{"formula": "zinc-blende CdTe", "sg": "F-43m", "case": "Na on Cd's site next to interstitial H, charge 0, atom: Na with 6 Te at 2.98 to 3.62 Å and 3 Cd at 3.28 Å, part of the defect", "xc": "PBEsol ΔSCF on r2SCAN geometries", "remark": "such values missed their lab check, which had only other elements", "Na 1s core-level shift with respect to Na_Cd in the -1 charge state [eV]": 0.97}
{"formula": "cuprite copper(I) oxide", "case": "pair made of a Na-on-Cu substitution and H in an interstitial position, charge +1, atom: Na with 4 O at 2.16 to 2.33 Å, 1 H at 2.21 Å and 2 Cu at 2.59 to 2.76 Å, part of the defect", "xc": "PBEsol ΔSCF on r2SCAN geometries", "remark": "such values missed their lab check, which had only other elements", "Na 1s core-level shift with respect to Na_Cu in the 0 charge state [eV]": 0.69}